Calculated properties

Crystal  Functional  Valence band discontinuity ΔE$_{v}$ (positive if higher in MgF$_{2}$) [eV]  Conduction band discontinuity ΔE$_{c}$ (positive if higher in MgF$_{2}$) [eV]
MgF$_{2}$(100) [P4$_{2}$/mnm]/BaSnO$_{3}$(100) [Pm-3m] stack, coincidence cell 2  r2SCAN+rVV10 with HSE06 band edges  -3.19  3.86